First-principles data

Fe6Co2MnNi (I4mm) (I4mm order with 57% unlike pairs) was studied in GGA-PBEsol, where its net magnetization equals 1.98 μ_B/atom. Within rev-vdW-DF2, Sr₄Au₃Sb (I4/mmm) (+1% (001) biaxial strain) is found to have a calculated E_g of 0.00 eV. RbLiCuAs (P2₁/m) (+2% (001) biaxial strain) was studied in r²SCAN, where its atomic volume equals 26.0 A^3/atom. K₂Sb₂TeSe₃ (P1) was studied in r²SCAN, where its calculated E_g equals 1.31 eV. Ta5CoRu5Pt (Imm2) was studied in DFT-LDA (remark: doubtful: it includes the strain energy of another functional's geometry), where its formation energy per atom equals -0.34 eV per atom. AgMnF₃ (Pm3̄m) was studied in GGA-PBEsol, where its atomic volume equals 13.6 A^3/atom. Within HSE06+D3, Sn2PtS3Se3 (P3m1) (+0.8% biaxial strain in the (0001) plane) is found to have a calculated E_g of 0.94 eV. Al₇P₂As₂Sb₃ (R3m) was studied in GGA-PBEsol, where its formation energy per atom equals -0.27 eV per atom.